gaseous Fe(hfac)2, hfac: hexafluoroacetylacetonato | ωB97M-V//PBE0-D3(BJ) | ground-state spin multiplicity: 5
ZnEt2 adsorbed on Ge(100)-(2×1), with one OH and one H on each dimer, and every OH on the same side of the row, coverage 0.78 per nm², intact | rev-vdW-DF2//r²SCAN+rVV10 (remark: not checked against measurements; at best metastable, as a reacted form is lower in r2SCAN+rVV10) | adsorption energy (negative if bound): -0.64 eV
(Al,Y):ZrO2, tetragonal P42/nmc, 6.25% Al plus 6.25% Y cation-site substitution with compensating vacancies on 3.12% of O sites, stress-free, one quasi-random Zr28Al2Y2O62 cell | r²SCAN+rVV10 | density: 5.886 g/cm³ | effective polar phonon frequency: 254 cm-1
low-cristobalite SiO2(101) (NH2 coverage: 4.9 nm⁻²), band of the wag of NH2 bonded to Hf and Si (the lower in wavenumber of 2 such; one mode per cell) at the reacting site after the step N-H* + HfCl4 → N-HfCl3* + HCl, 1.6 nm² cell | DFT-PBEsol (remark: not checked against measurements; one of several forms of this termination; the product may have lower forms; rough, from few k-points) | infrared intensity (per cell, summed over both in-plane directions): 36 km/mol